DFT results

At the r²SCAN level, the (001) CeAgSi$_{2}$ surface in Cmcm (4.1 Å film) shows a mean density of states in a window of roughly ±0.2 eV centred on E$_{F}$ of 0.721 states/eV per atom, a spin polarization P close to the Fermi level of 43.03 % and a largest local spin magnetic moment μ$_{spin}$ of 0.895 μB.